Simulation summary

Crystal; Case; Method; Remark; kB T² d ln k/dT for the reaction from the adsorbed state at 250 °C [eV]; log10 of the forward rate constant from the adsorbed state (s⁻¹) at 250 °C; log10 of the rate constant of the reverse reaction in s⁻¹ at 250 °C; log10 of the reactive sticking coefficient at 250 °C
a-SiO2 slab with 4.1 surface OH per nm²; reaction O-H* + SiH3(NSi2H6) → O-SiH3* + disilazane, 1.45 nm² surface unit cell, gas-phase pressure of 10 Pa; transition-state theory on HSE06-D3(BJ)//r2SCAN+rVV10; "r2SCAN+rVV10 missed its lab check on sticking probabilities; one patch of a glass that a learned potential made; the slab has a lower form"; 0.67; 4.6; 1.7; -5.0